Calculated properties

## methylated amorphous SiO2 (a model of SiOCH), with 2.8 Si-CH3 and 1.4 OH per nm², carrying the product of O-H* + RuCpEt(CO)2 → O-RuEt(CO)2* + CpH, reaction RuEt(CO)2* + H2 → RuH(CO)2* + C2H6, 1.45 nm² supercell
rev-vdW-DF2//r2SCAN+rVV10 results
remark: not checked against measurements; one patch of a glass that a learned potential made; the slab may have a lower form
transition-state energy (relative to the separated reactants): 0.10 eV
reaction energy (from the separated reactants to the adsorbed products): -0.78 eV
reaction energy (from the separated reactants to the separated products): -0.57 eV
desorption energy of the gaseous product: 0.21 eV